Calculated properties

According to r²SCAN, the (211) surface plane of SrMgSi2P4 [I-4, no. 82] (terminated by Mg over Sr and, on the other side, terminated by P over Si) has a mean surface energy of 0.70 J/m² and a mean tensile surface stress averaged over directions of 0.6 N/m.